Simulation summary

Formula & Space group & Case & Functional & Remark & ⁵³Cr quadrupolar coupling constant CQ [MHz] & Nuclear quadrupole coupling asymmetry η \\
\hline
rutile SnO₂ & P4₂/mnm, #136 & chromium-for-tin substitution, charge -1, spin 3/2, about D2h symmetry, nucleus: Cr with 6 O at 2.02 to 2.03 Å, part of the defect and with the most spin & HSE06 & not checked against measurements & -3.46 & 0.44 \\